Computed values

formula; symmetry; case; method; remark; result
zinc-blende Si0.5Ge0.5; -; interstitial O complexed with a B-on-Ge substitution, chemically ordered alloy, most stable configuration at every charge state; r²SCAN; not checked against measurements; "lowest principal value of the elastic dipole (positive if it expands the crystal) (charge -1, Fermi level at the valence band top) -7.9 eV; middle principal value of the elastic dipole (positive if it expands the crystal) (charge -1, Fermi level at the valence band top) -7.9 eV; highest principal value of the elastic dipole (positive if it expands the crystal) (charge -1, Fermi level at the valence band top) 8.3 eV"
polar orthorhombic HfO2; Pca21; O monovacancy complexed with a C-on-O substitution, most stable geometry for each charge state; r²SCAN; not checked against measurements; "lowest principal value of the elastic dipole (positive if it expands the crystal) (charge -2, Fermi level at the valence band top) 4.5 eV; middle principal value of the elastic dipole (positive if it expands the crystal) (charge -2, Fermi level at the valence band top) 7.2 eV; highest principal value of the elastic dipole (positive if it expands the crystal) (charge -2, Fermi level at the valence band top) 13.5 eV"
anatase (TiO2); -; interstitial H complexed with an Al-on-Ti substitution, most stable geometry for each charge state; HSE06; not checked against measurements; "lowest principal value of the elastic dipole (positive if it expands the crystal) (charge 0) -2.6 eV; middle principal value of the elastic dipole (positive if it expands the crystal) (charge 0) -1.7 eV; highest principal value of the elastic dipole (positive if it expands the crystal) (charge 0) -0.5 eV"
bixbyite Y2O3; -; O monovacancy, most stable geometry for each charge state; HSE06; not checked against measurements; "lowest principal value of the elastic dipole (positive if it expands the crystal) (charge +2, Fermi level at the valence band top) 1.0 eV; middle principal value of the elastic dipole (positive if it expands the crystal) (charge +2, Fermi level at the valence band top) 3.2 eV; highest principal value of the elastic dipole (positive if it expands the crystal) (charge +2, Fermi level at the valence band top) 5.1 eV"